Simulation summary

Task: estimate the r2SCAN+D4 result for a neutral Br vacancy (VBr) (site 1 of 2) in CsCuBr3 (cesium copper tribromide) (#139) (relative to the pure elements, supercell of 30 atoms) (remark: doubtful: it includes the strain energy of another functional's geometry).
Answer: ΔEf 1.57 eV

Q: What does MACE-MPA-0 (machine-learned potential) give for neutral Sn on the Cu site (SnCu) in PdCuSn2 (#164) (relative to the pure elements, supercell of 36 atoms)?
A: The ΔEf is 0.71 eV.

Task: estimate the HSE06 result for a neutral Ta vacancy (next to 4 Ta and 12 V) in TiTa3V8 (P3m1) (36-atom cell, from the pure elements) (remark: doubtful: it includes the strain energy of another functional's geometry).
Answer: ΔEf 6.20 eV

Q: What does N12 give for a neutral In vacancy (VIn) (site 2 of 2) in Mg5AgIn4 (#123) (relative to the pure elements, supercell of 40 atoms) (remark: doubtful: it includes the strain energy of another functional's geometry)?
A: The ΔEf is 1.12 eV.

Q: What does r2SCAN+SOC give for a neutral Bi-on-Te antisite (next to 1 Bi and 5 In) in In3BiTe4 (I4/mmm) (32-atom cell, from the pure elements) (remark: doubtful: it includes the strain energy of another functional's geometry)?
A: The ΔEf is 0.56 eV.

Q: What does HSE06 give for a neutral O vacancy (VO) (6-fold site) in Pm2O3 (promethium oxide) (#164) (30-site supercell, μ_O at the O-rich limit) (remark: doubtful: it includes the strain energy of another functional's geometry)?
A: The ΔEf is 6.18 eV.

Task: estimate the HSE06 result for neutral Ta on the Al site (TaAl) (site 1 of 2) in TaIr5Al4 (#123) (relative to the pure elements, supercell of 40 atoms) (remark: doubtful: it includes the strain energy of another functional's geometry).
Answer: ΔEf 1.27 eV

Q: What does r2SCAN give for neutral Si on the C site (SiC) (next to 3 Mo and 3 Ti) in Ti2MoC2Si (#186) (relative to the pure elements, supercell of 48 atoms)?
A: The ΔEf is 3.19 eV.

Q: What does HSE06 give for a neutral Ge-on-Au antisite (site 3 of 3) in Ba2Au4AlGe3 (P-4m2) (30-atom cell, from the pure elements) (remark: doubtful: it includes the strain energy of another functional's geometry)?
A: The ΔEf is 0.35 eV.

Q: What does r2SCAN give for a neutral Nb-on-Co antisite in Heusler NbCo2Al (Fm-3m) (32-atom cell, from the pure elements)?
A: The ΔEf is 2.56 eV.

Q: What does PET-OMat-S (machine-learned potential) give for a neutral Si vacancy (VSi) in Hf2TiSi2 (#127) (relative to the pure elements, supercell of 30 atoms)?
A: The ΔEf is 3.45 eV.

Task: estimate the PBEsol result for a neutral O vacancy (VO) (site 1 of 2) in RuAgBi2O6 (#146) (relative to the pure elements, supercell of 30 atoms) (remark: doubtful).
Answer: ΔEf 2.86 eV

Task: estimate the HSE06 result for neutral Si on the Nb site (SiNb) in NbSi4C5 (#160) (relative to the pure elements, supercell of 40 atoms) (remark: doubtful: it includes the strain energy of another functional's geometry).
Answer: ΔEf -0.63 eV

Task: estimate the HSE06 result for a neutral Ga vacancy (VGa) (next to 5 Ga, 2 La and 5 Zn) in LaZn5Ga7 (#5) (relative to the pure elements, supercell of 26 atoms) (remark: doubtful: it includes the strain energy of another functional's geometry).
Answer: ΔEf -0.24 eV

Q: What does optB88-vdW give for a neutral Sn vacancy (VSn) (next to 1 Ag, 2 Au and 3 Ni) in Ni2AuAgSn4 (#12) (relative to the pure elements, supercell of 32 atoms) (remark: doubtful: it includes the strain energy of another functional's geometry)?
A: The ΔEf is 1.82 eV.

Q: What does r2SCAN give for a neutral Ag vacancy (VAg) (next to 6 Ag, 2 Au and 4 Pt) in PtAuAg2 (#25) (relative to the pure elements, supercell of 32 atoms)?
A: The ΔEf is 1.08 eV.

Task: estimate the PBEsol result for a neutral Ti vacancy (VTi) (14-fold site) in Ti3MnPd4 (#123) (relative to the pure elements, supercell of 32 atoms).
Answer: ΔEf 3.79 eV

Q: What does LDA give for neutral P on the Ga site (PGa) (site 2 of 3) in InGa3PAs3 (#160) (relative to the pure elements, supercell of 32 atoms) (remark: doubtful: it includes the strain energy of another functional's geometry)?
A: The ΔEf is 2.14 eV.

Q: What does PET-OMAD-S (machine-learned potential) give for a neutral Al-on-Ga antisite (site 3 of 4) in Ga2AlPSb2 (P1) (36-atom cell, from the pure elements)?
A: The ΔEf is -0.16 eV.

Task: estimate the HSE06 result for a neutral vanadium vacancy (Vac_{V}) in Ti2VMo5 (#139) (relative to the pure elements, supercell of 32 atoms) (remark: doubtful: it includes the strain energy of another functional's geometry).
Answer: ΔEf 3.76 eV

Q: What does MACE-MPA-0 (machine-learned potential) give for a neutral Ag vacancy (VAg) in Ag2TcI6 (#148) (relative to the pure elements, supercell of 36 atoms) (remark: doubtful: it includes the strain energy of another functional's geometry)?
A: The ΔEf is 0.39 eV.

Q: What does r2SCAN give for a neutral Ga vacancy (VGa) (site 4 of 5) in SrAg3Ga9 (#2) (relative to the pure elements, supercell of 26 atoms) (remark: doubtful: a label or description may not fit the structure that was computed)?
A: The ΔEf is -0.34 eV.

Task: estimate the r2SCAN+rVV10 result for a neutral Co-on-Ni antisite in CoNi2Ga6 (P-3m1) (36-atom cell, from the pure elements).
Answer: ΔEf 0.64 eV

Q: What does PBEsol give for a neutral Nb vacancy (Vac_{Nb}) (site 1 of 2) in HfNb2VN4 (#156) (relative to the pure elements, supercell of 32 atoms)?
A: The ΔEf is 3.34 eV.

Task: estimate the SCAN+rVV10 result for a neutral Mg vacancy (VMg) in ordered Ba0.5Sr0.5Mg2 (#216) (relative to the pure elements, supercell of 24 atoms) (remark: doubtful: it includes the strain energy of another functional's geometry).
Answer: ΔEf 1.00 eV

Task: estimate the r2SCAN result for neutral Cu on the Al site (CuAl) in CuZn2Al (#139) (relative to the pure elements, supercell of 36 atoms).
Answer: ΔEf -0.26 eV

Q: What does PET-OMat-S (machine-learned potential) give for a neutral Nb vacancy (VNb) in 2H-niobium ditelluride (24-site supercell, μ_Te at the Te-rich limit) (remark: doubtful: it includes the strain energy of another functional's geometry)?
A: The ΔEf is 1.17 eV.

Task: estimate the r2SCAN+SOC result for neutral Ti on the Mo site (TiMo) (next to 4 Mo and 4 Ti) in TiNbMo2 (#216) (relative to the pure elements, supercell of 32 atoms).
Answer: ΔEf 0.18 eV

Q: What does HSE06 give for a neutral Ge vacancy (site 11 of 15) in Ge15Si (P1) (32-atom cell, Ge-rich) (remark: doubtful: it includes the strain energy of another functional's geometry)?
A: The ΔEf is 2.89 eV.

Task: estimate the PET-OMAD-S (machine-learned potential) result for a neutral Bi vacancy (VBi) (site 1 of 3) in La2RhBi4 (#115) (relative to the pure elements, supercell of 28 atoms).
Answer: ΔEf 0.73 eV

Task: estimate the optB86b-vdW result for a neutral In vacancy (VIn) in Mg3La3AuIn2 (#157) (relative to the pure elements, supercell of 27 atoms) (remark: doubtful: it includes the strain energy of another functional's geometry).
Answer: ΔEf 2.03 eV

Q: What does PBEsol give for a neutral Zn vacancy (VZn) (site 3 of 4) in Ca3LaZn8 (#143) (relative to the pure elements, supercell of 36 atoms)?
A: The ΔEf is 1.06 eV.